Calculated properties

formula & case & method & remark & monolayer thickness (top atom of the uncoated surface to top atom of the molecules, excluding H) [angstrom] \\
\hline
bare Ag(111) surface & ordered monolayer of the phosphonic acid C2H7O3P (R-PO(OH)2 → RPO3H* + ½ H2, R = ethyl), 3.47 molecules/nm², 1 per cell & rev-vdW-DF2 & this kind of calculation missed its lab check & 4.4 \\
bare GaN(10-10) & ordered monolayer of the amine C12H27N (R-NH2 → RNH2*, R = dodecyl), 3.04 molecules per nm², 1 per cell & rev-vdW-DF2 & this kind of calculation missed its lab check; protons moved, so the layer isn't quite the equation's product & 9.7 \\
theta-TaN(0001) terminated by Ta & ordered monolayer of the phosphonic acid C10H6F17O3P (R-PO(OH)2 → RPO3H* + ½ H2, R = 1H,1H,2H,2H-perfluorodecyl), 2.69 molecules/nm², 1 per cell & rev-vdW-DF2 & this kind of calculation missed its lab check; a packing that reacted further is lower, so the layer may not last & 12.6 \\
bare α-Al2O3(1-102) & ordered monolayer of the sulfonic acid C10H5F17O3S (R-SO3H → RSO3* + H*, R = 1H,1H,2H,2H-perfluorodecyl, H* on a surface anion), 3.08 molecules per nm², 3 per cell & rev-vdW-DF2 & this kind of calculation missed its lab check & 14.3 \\
bare Co(0001) surface & ordered monolayer of the thiol C18H38S (R-SH → RS* + ½ H2, R = octadecyl), 5.44 molecules/nm², 2 per cell & rev-vdW-DF2 & this kind of calculation missed its lab check & 23.5 \\
bare Al(111) surface & ordered monolayer of the thiol C6HF5S (R-SH → RS* + ½ H2, R = pentafluorophenyl), 4.15 molecules/nm², 2 per cell & rev-vdW-DF2 & this kind of calculation missed its lab check & 7.6 \\
bare NiAl(110) & ordered monolayer of the carboxylic acid C13H26O2 (R-COOH → RCOO* + ½ H2, R = dodecyl), 3.46 molecules per nm², 2 per cell & rev-vdW-DF2 & this kind of calculation missed its lab check & 12.2 \\
bare Ir(111) surface & ordered monolayer of the thiol C12H10S (R-SH → RS* + ½ H2, R = biphenyl-4-yl), 3.93 molecules/nm², 2 per cell & rev-vdW-DF2 & this kind of calculation missed its lab check & 9.3 \\
bare monoclinic ZrO2(001) & ordered monolayer of the thiol C6H6S (R-SH → RS* + H*, R = phenyl, H* on a surface anion), 3.73 molecules per nm², 1 per cell & rev-vdW-DF2 & this kind of calculation missed its lab check & 4.4 \\
bare Rh(111) surface & ordered monolayer of the thiol C12H23F3S (R-SH → RS* + ½ H2, R = 12,12,12-trifluorododecyl), 4.02 molecules/nm², 1 per cell & rev-vdW-DF2 & this kind of calculation missed its lab check & 14.0 \\
clean ZrN(100) surface & ordered monolayer of the amine C18H39N (R-NH2 → RNH2*, R = octadecyl), 3.82 molecules/nm², 2 per cell & rev-vdW-DF2 & this kind of calculation missed its lab check & 17.3 \\
bare rutile SnO2(110) & ordered monolayer of the phosphonic acid C11H23O3P (R-PO(OH)2 → RPO3H* + H*, R = undec-10-enyl, H* on a surface anion), 4.66 molecules per nm², 2 per cell & rev-vdW-DF2 & this kind of calculation missed its lab check; sensitive to the slab's thickness; not every molecule is bonded to the surface; protons moved, so the layer isn't quite the equation's product & 13.8 \\
clean RuAl(110) surface & ordered monolayer of the alcohol C12H26O (R-OH → RO* + ½ H2, R = dodecyl), 3.99 molecules/nm², 1 per cell & rev-vdW-DF2 & this kind of calculation missed its lab check; r2SCAN+rVV10's magnetism here may be an artefact & 12.3 \\
bare hexagonal La2O3(0001) & ordered monolayer of the sulfonic acid C6H6O3S (R-SO3H → RSO3* + H*, R = phenyl, H* on a surface anion), 2.99 molecules per nm², 2 per cell & rev-vdW-DF2 & this kind of calculation missed its lab check; includes a rearrangement of the surface & 6.7 \\
bare Pt(111) surface & ordered monolayer of the carboxylic acid C13H10O2 (R-COOH → RCOO* + ½ H2, R = biphenyl-4-yl), 5 molecules/nm², 2 per cell & rev-vdW-DF2 & this kind of calculation missed its lab check & 11.2 \\
bare tetragonal SrTiO3(001), TiO2-ended & ordered monolayer of the phosphonic acid C8H19O3P (R-PO(OH)2 → RPO3H* + H*, R = octyl, H* on a surface anion), 2.2 molecules per nm², 2 per cell & rev-vdW-DF2 & this kind of calculation missed its lab check & 9.0 \\
clean AlN(101̄0) surface & ordered monolayer of the phosphonic acid C10H6F17O3P (R-PO(OH)2 → RPO3H* + H*, R = 1H,1H,2H,2H-perfluorodecyl, H* on a surface anion), 2.16 molecules/nm², 1 per cell & rev-vdW-DF2 & this kind of calculation missed its lab check; protons moved, so the layer isn't quite the equation's product & 10.6 \\
bare Mo(110) surface & ordered monolayer of the phosphonic acid C11H26NO3P (R-PO(OH)2 → RPO3H* + ½ H2, R = 11-aminoundecyl), 4.09 molecules/nm², 2 per cell & rev-vdW-DF2 & this kind of calculation missed its lab check & 14.3 \\
bare Ni(111) surface & ordered monolayer of the alcohol C10H5F17O (R-OH → RO* + ½ H2, R = 1H,1H,2H,2H-perfluorodecyl), 3.21 molecules/nm², 1 per cell & rev-vdW-DF2 & this kind of calculation missed its lab check & 11.9 \\
bare anatase TiO₂(101) slab & ordered monolayer of the carboxylic acid C12H25NO2 (R-COOH → RCOO* + H*, R = 11-aminoundecyl, H* on a surface anion), 5.17 molecules/nm², 2 per cell & rev-vdW-DF2 & this kind of calculation missed its lab check & 15.5 \\